Computed values

- Zr4S7Se (No. 8), two-dimensional crystal, N = 2 layers: TASK computed minimum direct band gap 1.785 eV
- V2OF4 (No. 2): r2SCAN0 computed largest eigenvalue gap in the neighborhood of the Fermi level 4.038 eV, computed energy of the lowest unoccupied state relative to the highest occupied state 4.038 eV, largest atomic spin magnetic moment 1.608 Bohr magnetons